Simulation summary

Within DFT (PBEsol), Ba5CaSr2Ta4O18 (P-6) is found to have a maximum zone-centre vibrational frequency of the computational cell of 806.0 1/cm.

Within DFT (r2SCAN), BaC2N2S2 (C2/c) is found to have a maximum zone-centre vibrational frequency of the computational cell of 2098 1/cm.

Within MACE-MPA-0 (machine-learned potential), CuFePtNi3 (P4mm) is found to have a maximum zone-centre vibrational frequency of the computational cell of 251.6 1/cm.

MnHgCl2 (C2/m) (+2.4% (010) biaxial strain) was studied in hybrid DFT (HSE06) (remark: doubtful: it relaxed to a cell whose proportions differ from the given one's by over 8%), where its maximum zone-centre vibrational frequency of the computational cell equals 263.4 1/cm, its largest atomic spin magnetic moment equals 4.624 Bohr magnetons, its energy difference ΔE with respect to the unstrained lattice equals 1.806 meV/atom and its mean in-plane stress (negative in compression) equals 0.373 GPa.

Within rVV10, Sb2Te2S (C2/m) is found to have a maximum zone-centre vibrational frequency of the computational cell of 185.0 1/cm.

rock-salt aluminum monophosphide was studied in hybrid DFT (HSE06), where its maximum zone-centre vibrational frequency of the computational cell equals 302.7 1/cm.

cadmium dichloride (R-3m) was studied in PET-OMAD-S+D3(BJ) (machine-learned potential), where its maximum zone-centre vibrational frequency of the computational cell equals 242.4 1/cm.

Within DFT (LDA), C2BiSbO6 (R3m) is found to have a maximum zone-centre vibrational frequency of the computational cell of 1512 1/cm.

Y4Se3STe2 (C2) was studied in hybrid DFT (HSE06), where its maximum zone-centre vibrational frequency of the computational cell equals 264.0 1/cm and its ΔH_mix relative to Y2Se2Te (Immm) and Y2S2Te (Immm) equals 4.195 meV/atom.

Mg3Zn3S2Se2Te2 (P1) was studied in DFT (r2SCAN), where its maximum zone-centre vibrational frequency of the computational cell equals 350.6 1/cm and its ΔH_mix relative to Zn3SSeTe (Cm) and Mg3SSeTe (Cm) equals 32.05 meV/atom.

Within r2SCAN+D3(BJ)-ATM, AlRhF6 (R-3) is found to have a maximum zone-centre vibrational frequency of the computational cell of 659.6 1/cm and a ΔH_mix relative to RhF3 (R-3c) and AlF3 (R-3c) of 39.22 meV/atom.

Within DFT (r2SCAN), InAuZrCl6 (P3m1) is found to have a maximum zone-centre vibrational frequency of the computational cell of 340.8 1/cm.

Within DFT (PBEsol), yttrium sesquioxide (C2/m) is found to have a maximum zone-centre vibrational frequency of the computational cell of 594.4 1/cm.

Within MACE-MPA-0+D3(BJ) (machine-learned potential), Cs2TlTaSe4 (I-42m) is found to have a maximum zone-centre vibrational frequency of the computational cell of 262.7 1/cm.

Within hybrid DFT (HSE06), Al2Ga2GeSb2Te (C2) is found to have a maximum zone-centre vibrational frequency of the computational cell of 358.0 1/cm and a ΔH_mix relative to Ga4GeSb2Te (I-42m) and Al4GeSb2Te (I-42m) of 1.271 meV/atom.

Within SevenNet-l3i5 (machine-learned potential), AgMnInS3 (P1) (+2% (001) biaxial strain) is found to have a maximum zone-centre vibrational frequency of the computational cell of 300.8 1/cm, an energy difference ΔE with respect to the unstrained lattice of 4.601 meV/atom and a mean in-plane stress (negative in compression) of 1.540 GPa.

Within DFT (PBEsol), MgBeH2F2 (C2) is found to have a maximum zone-centre vibrational frequency of the computational cell of 1834 1/cm.

V6Mo3Mn2Cr (Cmmm) was studied in SevenNet-0 (machine-learned potential), where its maximum zone-centre vibrational frequency of the computational cell equals 260.5 1/cm and its ΔH_mix relative to V2MoCr (P4/mmm) and V2MoMn (P4/mmm) equals -2.672 meV/atom.

Within DFT (PBEsol), beta-molybdic anhydride (P2_1/c) is found to have a maximum zone-centre vibrational frequency of the computational cell of 1012 1/cm.

Within rVV10, orthorhombic dibismuth triselenide (Pnma) is found to have a maximum zone-centre vibrational frequency of the computational cell of 173.4 1/cm.

Within DFT (LDA), SnPbSSe (Cm) is found to have a maximum zone-centre vibrational frequency of the computational cell of 207.7 1/cm.

Within PET-OMat-S (machine-learned potential), BaGaSi (P-6m2) is found to have a maximum zone-centre vibrational frequency of the computational cell of 322.2 1/cm and a ΔH_mix relative to BaSi2 (P-3m1) and BaGa2 (P-3m1) of -41.73 meV/atom.

Al5AgSe8 (F-43m) was studied in DFT (PBEsol), where its maximum zone-centre vibrational frequency of the computational cell equals 381.6 1/cm, its ν (Hill average) equals 0.339, its longitudinal sound speed in the polycrystalline material equals 4.744 km/s, its polycrystalline shear wave velocity equals 2.343 km/s and its ΘD (elastic) equals 281.3 K.

Within hybrid DFT (HSE06), Cs4Zn2SnSi (Amm2) is found to have a maximum zone-centre vibrational frequency of the computational cell of 323.0 1/cm and a ΔH_mix relative to Cs2ZnSi (Cmcm) and Cs2ZnSn (Cmcm) of -2.294 meV/atom.